| crystal | space group | system | method | remark | result |
|---|---|---|---|---|---|
| hexagonal NbN | P-6m2 | Na impurity, chemical potentials bounded by the elemental phases or spontaneous vacancy formation, competing compounds not considered | PBEsol on r²SCAN geometries | the same calculation in r2SCAN missed its lab check; a structure wasn't relaxed in its final electronic state; this route is in doubt | activation energy for Nb-vacancy-mediated diffusion at equilibrium under Nb-rich conditions, referenced to the most stable site 5.69 eV; equilibrium activation energy for diffusion by the Nb vacancy mechanism, relative to its most stable site (N-rich limit) 3.03 eV |
| hexagonal NbSi2 | P6222 | Hf impurity, chemical potentials bounded by the elemental phases or spontaneous vacancy formation, competing compounds not considered | optB86b-vdW on r²SCAN geometries | the same calculation in r2SCAN missed its lab check; this route is in doubt | activation energy for Nb-vacancy-mediated diffusion at equilibrium under Nb-rich conditions, referenced to the most stable site 8.28 eV; equilibrium activation energy for diffusion by the Nb vacancy mechanism, relative to its most stable site (Si-rich limit) 6.68 eV |